Simulation summary

r²SCAN+rVV10 predicts that C₉H₁₅F₆N₃O₃PRe in P2₁, #4 has a F 2p electron count per atom (filled states) of 5.6 and a DOS-weighted average of E − E_VBM over occupied F 2p states of -5.18 eV.
r²SCAN gives Co₆Sm₃Sn₅ in Immm, #71 a Sm 5d electron count per atom (filled states) of 2.4, an occupied Sm 5d band centre relative to EF of -2.46 eV, a Co 3d electron count per atom (filled states) of 7.8, an occupied Co 3d band centre relative to EF of -2.23 eV, a Sn 5s electron count per atom (filled states) of 1.4 and an occupied Sn 5s band centre relative to EF of -7.89 eV.
r²SCAN+rVV10 gives C₈H₂₄Br₃N₄O₄Pd in C2, #5 a N 2p electron count per atom (filled states) of 3.9, an occupied N 2p band centre relative to EF of -7.09 eV, a H 1s electron count per atom (filled states) of 0.5, an occupied H 1s band centre relative to EF of -6.44 eV, a Pd 4d electron count per atom (filled states) of 8.5 and an occupied Pd 4d band centre relative to EF of -4.04 eV.
r²SCAN gives B₂GaRu₅Zr₂ in P4/mbm, #127 a Ga 4p electron count per atom (filled states) of 2.2, an occupied Ga 4p band centre relative to EF of -3.15 eV, a B 2p electron count per atom (filled states) of 2.4 and an occupied B 2p band centre relative to EF of -3.98 eV.
r²SCAN+rVV10 gives H₆O₁₆S₄Zn in P2₁/c, #14 a Zn 3d electron count per atom (filled states) of 10, a DOS-weighted average of E − E_VBM over occupied Zn 3d states of -3.43 eV, a H 1s electron count per atom (filled states) of 0.4, a DOS-weighted average of E − E_VBM over occupied H 1s states of -8.51 eV, a S 3p electron count per atom (filled states) of 1.3 and a DOS-weighted average of E − E_VBM over occupied S 3p states of -6.47 eV.
r²SCAN+rVV10 gives TlInI2 in Amm2 an I 5p electron count per atom (filled states) of 5.2 and a DOS-weighted average of E − E_VBM over occupied I 5p states of -2.14 eV.
r²SCAN+rVV10 gives In2SiS3 in P-1 an In 5s electron count per atom (filled states) of 1.8, a DOS-weighted average of E − E_VBM over occupied In 5s states of -3.14 eV, an In 5p electron count per atom (filled states) of 1.1, a Si 3p electron count per atom (filled states) of 2.2, a S 3p electron count per atom (filled states) of 4.6 and a DOS-weighted average of E − E_VBM over occupied S 3p states of -3.45 eV.
r²SCAN predicts that Dy₇Ir₂Te₂ in Imm2, #44 has a Te 5p electron count per atom (filled states) of 4.5 and an occupied Te 5p band centre relative to EF of -3.99 eV.